Crystal & Space group & Case & Functional & Remark & Result \\
\hline
TaHf2Se3Te3 & Cm, #8 & two-dimensional (2D) nanosheet, 1 layer & HISS & - & density of states N(E) averaged over approximately E_F ± 0.2 eV 0.280 states/eV per atom \\
Cu2ZnSnS4 & I-42m & Co substituting for Cu, 1 in 8 & DFT (r2SCAN) & doubtful: the moment doesn't fit the electron count, so bands are partly filled on this k-mesh & M_tot per cell 2.37 Bohr magnetons; maximum spin magnetic moment on a single atom 2.176 Bohr magnetons \\
SrPtIn & Pnma & - & hybrid DFT (HSE06) & doubtful: it includes the strain energy of another functional's geometry & formation enthalpy -0.9 eV/atom \\
Ni3Si4 & C2/m, #12 & - & DFT (PBEsol) & - & density of states N(E) averaged over approximately E_F ± 0.4 eV 0.321 states/eV per atom \\